Computed values

At the RPBE//rev-vdW-DF2 level, the reaction Ni(acac)2* → Ni(acac)* + acac* on Al/Ni-terminated NiAl(110) precovered with 1.8 CH3CH(CH2)CH3 per nm² (1.64 nm² cell, acac: acetylacetonate) (remark: the barrier may be far too high, as the top wasn't joined to the reactant; no saddle, as the path falls straight to the products; the reactant is unbound in this method, so this means little) shows an energy of the proposed path's top above the adsorbed reactant of 0.71 eV. At the optB88-vdW//rev-vdW-DF2 level, the loss of one I atom from adsorbed MoO2I2 to the Mo(321) surface, leaving MoO2I* and I*, at a CH3 precoverage of 7.2 per nm² (periodic surface cell of 1.11 square nanometres) (remark: the same calculation in rev-vdW-DF2 missed its lab check on clean surfaces' barriers; the layer rearranges into a higher form than its reference, and a lower one may exist; the search may have missed a lower arrangement of the layer; no saddle, and the path may rise further) shows an energy of the proposed path's top above the adsorbed reactant of 0.80 eV and an energy of the proposed path's top relative to the gas-phase reactant of -3.01 eV. According to RPBE//rev-vdW-DF2, the formation of 2 O* from surface-bound O2 on the (0001) facet of Ru with CO already adsorbed at an areal density of 5.9 nm⁻² (periodic surface cell of 1.02 square nanometres) (remark: an adsorbed state may be short-lived; no saddle, as the path falls straight to the products) has an energy of the proposed path's top above the adsorbed reactant of 0.09 eV.